DFT results

| compound | symmetry | system | theory | result |
|---|---|---|---|---|
| Mn2GeMoO7 | Cm | -1% biaxial strain in the (001) plane | PBE+U | maximum site-projected spin moment 4.576 μB |
| Ba3MgNb2O9 | P-3m1 | at 5 GPa | PBEsol | electron effective mass m* 0.70 mₑ |
| monoclinic NbWAs2P2 | Cm, no. 8 | - | PET-OMat-S (machine-learned potential) | GH 88.47 GPa; Hill Young's modulus EH 219.4 GPa; ν_VRH 0.240; longitudinal wave velocity of the polycrystalline aggregate 5.684 km s⁻¹; transverse elastic wave velocity in the polycrystal 3.324 km s⁻¹; Debye temperature from elastic constants 427.8 K |
| orthorhombic CoNiGeSi | Pmmm, no. 47 | - | PBEsol | DOS within ~0.2 eV of EF 0.583 states/eV per atom; average Fermi velocity 4.599 10⁵ m/s |